Task: estimate the r2SCAN+rVV10 result for the (31$\bar{3}$) surface of SbTeSe (space group C2/m).
Answer: surface energy 0.29 J/m²

Task: estimate the r2SCAN result for hexagonal Y2O2S (space group P-3m1).
Answer: shear modulus 71 GPa and Young's modulus 179 GPa

Q: What does BEEF-vdW give for intermetallic Hf$_4$ReOs$_3$ (space group Im$\bar{3}$m)?
A: The density is 17.53 g/cm³ and the states at Fermi level is 0.38 per eV per atom.

Task: estimate the the RPA on parting layers (on PBEsol's orbitals, with r2SCAN+D4's spacing and relaxation) result for Bi$_2$OSe$_2$ (space group P4/nmm).
Answer: exfoliation energy by the RPA 34.5 meV/Å²